Simulation summary

formula; space group; theory; remark; ΔHf [eV atom⁻¹]
Ca2Mg4TeS5; C2/m; GAM; -; -1.08
ordered Cd0.25Zn0.75S0.75Se0.25; R3m; SOGGA; -; -0.67
GaAl3As4; P-3m1; r2SCAN meta-GGA; -; -0.23
SnWNbP; Imm2; HSE06 hybrid DFT; -; -0.19
SnHf3CGe3; P3m1; HSE06 hybrid DFT; -; 0.51
Ti2RuAl3; P3m1; HSE06 hybrid DFT; -; -0.25
InAu2Pt; I-4m2; HSE06 hybrid DFT; -; -0.27
Cr2MgO5; Cmcm; HSE06 hybrid DFT; doubtful: it includes the strain energy of another functional's geometry; -1.95